Simulation summary

| crystal | case | theory | remark | result |
|---|---|---|---|---|
| stepped silicon (001)-(2×1) surface, rebonded SB edge structure, all other surface sites capped by H | reaction GaCl3(g) → GaCl2* + Cl* (dissociative adsorption) at the two atoms of the upper terrace's last dimer (bare Si and bare Si), 4.73 nm² cell | RPBE//r2SCAN+rVV10 | not checked against measurements | adsorption energy before reaction (negative if bound) -0.81 eV; reaction energy (from the separated reactants to the product) -2.08 eV |
| hydroxylated α-cristobalite SiO2(101) with 4.9 single silanols per nm² | reaction O-SiH2I* + NH3 → O-SiH2(NH2)* + HI (co-reactant's ligand exchange; following O-H* + SiH2I2 → O-SiH2I* + HI; the grafted Si is bonded to one O of the surface), 1.63 nm² cell | rev-vdW-DF2//r2SCAN+rVV10 | not checked against measurements | adsorption energy before reaction (negative if bound) -0.69 eV; reaction energy (from the separated reactants to the separated products) 0.00 eV; reaction energy (from the separated reactants to the adsorbed products, before desorption) -0.34 eV; desorption energy of the gaseous product 0.34 eV |
| bare m-HfO2(-111) surface | etch step Br2(g) → Br (on 1 Hf and 1 O) + Br (on 2 Hf) (Br2 breaking its Br-Br bond), 1.31 nm² cell | rev-vdW-DF2//r2SCAN+rVV10 | not checked against measurements | adsorption energy before reaction (negative if bound) -0.77 eV; reaction energy (from the separated reactants to the product) -0.87 eV |
| otherwise H-covered Ge(001) with a (2×1) reconstruction | reaction SbH3(g) → SbH2* + H* (dissociative adsorption) at the two atoms of one dimer (bare Ge and bare Ge), 2.56 nm² cell | HSE06-D3(BJ)//r2SCAN+rVV10 | not checked against measurements | adsorption energy before reaction (negative if bound) -0.95 eV; reaction energy (from the separated reactants to the product) -2.26 eV |
| Si0.5Ge0.5(100)-(2×1), with one F on each dimer atom | etch step F2(g) → F (on a further Ge) + F (on its neighbour Si and the site's own Ge), with the surface's Si-Ge (the named bond) parted (the first reaction of F2 near the Ge-Si back bond of (*Si)2(*SiF)GeF), at a site where one Si atom starts bonded to Si at 2.35, Ge at 2.39, Ge at 2.40, Ge at 2.40 Å, 1.22 nm² cell | RPBE//r2SCAN+rVV10 | not checked against measurements; one random arrangement of the alloy | adsorption energy before reaction (negative if bound) 0.18 eV; reaction energy (from the separated reactants to the product) -4.16 eV |
| bare Ru(0001) facet | reaction EtSH → SEt* + H* (dissociative adsorption), 1.01 nm² cell | RPBE//r2SCAN+rVV10 | not checked against measurements | adsorption energy before reaction (negative if bound) -0.71 eV; reaction energy (from the separated reactants to the product) -1.99 eV |
| (0001) surface of β-Si3N4 covered with 6.0 F/nm² and 6.0 NH/nm² | ligand transfer F* + SiCl4 → Cl* + SiFCl3, which hands Cl to a top Si atom (originally bonded to 3 N and 1 F), 1.50 nm² cell | ωB97M-V//r2SCAN+rVV10 | not checked against measurements | adsorption energy before reaction (negative if bound) -0.42 eV; reaction energy (from the separated reactants to the separated products) 0.08 eV; reaction energy (from the separated reactants to the adsorbed products, before desorption) -0.37 eV; desorption energy of the gaseous product 0.46 eV |
| bare wurtzite ZnO(10-10) | ligand transfer O* + COF2 → O-COF* + F*, which hands F to a top Zn atom (originally bonded to 3 O), 1.34 nm² cell | HSE06-D3(BJ)//r2SCAN+rVV10 | not checked against measurements | adsorption energy before reaction (negative if bound) -1.41 eV; reaction energy (from the separated reactants to the product) -2.25 eV |